Calculated properties

With HSE06 (relaxed in HSE06), we obtain for hydrogen interstitial defect in a-In-Ti-O, In/Ti = 5/1 (E_F at CBM, ½H2 as reference state, 155-atom structure no. 6) (remark: a learned potential made the glass; not checked against measurements; includes a lasting rearrangement of the glass) a formation energy at the most stable site (charge -1, as a hydroxyl beside two trapped electrons) of -0.17 eV.